DFT results

Q: What does rev-vdW-DF2 give for Ta2MoS4Se2 (P3m1, #156)?
A: The computed VBM–CBM gap is 0.00 eV.

Q: What does hybrid DFT (HSE06) give for Pu4BiSb3 (Pm-3m)?
A: The electronic DOS in a window of about ±0.2 eV centered on the Fermi energy is 0.488 states/eV per atom, the near-E_F spin polarization is 86.87 % and the max. atomic spin moment m_s is 5.094 μB.

Task: estimate the PBEsol+DMFT result for VPtSe3Te (Cm, #8) ((100)-plane biaxial strain: +2%).
Answer: maximum dynamically screened moment of a d shell in the paramagnetic state 1.288 μB and largest unscreened (instantaneous) d-shell local moment 2.077 μB

Q: What does PET-OMat-S (machine-learned potential) give for Cr7Ge (Pm-3, #200) ((111)-plane biaxial strain: +2%)?
A: The strain energy E_s is 9.464 meV/atom and the average in-plane stress (tensile positive) is 6.360 GPa.

Q: What does PET-OMat-S (machine-learned potential) give for ordered ScTe0.5S0.5 (R3m, #160)?
A: The lowest optical-branch frequency at the BZ center (negative for an imaginary mode) is 138.3 cm-1.

Q: What does WC give for Pt6InGe (Fmmm, #69)?
A: The electronic DOS in a window of about ±0.2 eV centered on the Fermi energy is 0.645 states/eV per atom.

Task: estimate the hybrid DFT (HSE06) result for NbTiN (P4/nmm, #129) (lattice parameters set to NbCrN values).
Answer: electronic DOS in a window of about ±0.2 eV centered on the Fermi energy 0.547 states/eV per atom, C11 496.3 GPa, C12 300.9 GPa, C13 395.3 GPa and C44 139.4 GPa

Task: estimate the DFT (PBEsol) result for NaAuI6 (P-1, #2) (remark: doubtful).
Answer: mean clamped-ion dielectric constant 9.242 and long-wavelength index of refraction (isotropic average) 3.040

Q: What does DFT (PBEsol) give for MgHgS2 (P3m1)?
A: The volume per atom is 23.9 A^3/atom.

Task: estimate the DFT (PBEsol) result for LuCuO3 (Pbcm) (+2.25% shear strain between [010] and [001]).
Answer: photon energy at which the absorption coefficient reaches 10 μm⁻¹ 1.271 eV, R at 589 nm 33.06 %, index of refraction at 589 nm 2.289, k at 589 nm 1.691, index of refraction at 193 nm 2.147 and k at 193 nm 0.682

Q: What does DFT (r2SCAN) give for In2Au4SbBi (Fmmm, #69)?
A: The electronic DOS in a window of about ±0.4 eV centered on the Fermi energy is 0.360 states/eV per atom.

Q: What does DFT (r2SCAN) give for CaNiPH (P63mc, #186)?
A: The computed VBM–CBM gap is 0.00 eV.